Calculations on Hf4BC3 (space group Pm-3m, no. 221) (+2.4% uniaxial strain along [111]) with MS2 yield an atomic volume of 12.8 Å^3/atom.
With PET-OMAD-S (machine-learned potential), we obtain for Ti3C2As (space group P6_3/mmc, no. 194) (-2% biaxial strain in the (10-10) plane) an energy relative to the unstrained structure of 10.53 meV/atom and an avg. in-plane stress (+ = tension) of -7.341 GPa.